DFT results

[r2SCAN meta-GGA] (100) ScRu4Sn3 surface (space group I4/mmm), d_slab = 4.5 Å: E_vac − E_F = 4.56 eV
[DFT (PBEsol)] (100) LaAgGa2Al surface (space group I-4m2), d_slab = 6.4 Å: E_vac − E_F = 3.77 eV
[TASK] (100) CaRh2Al2 surface (space group P4/nmm), d_slab = 8.5 Å: E_vac − E_F = 3.59 eV
[HISS] ZrTa3Al2C2 (space group P3m1), (11-20) surface, 6.2 Å film: E_vac − E_F = 3.51 eV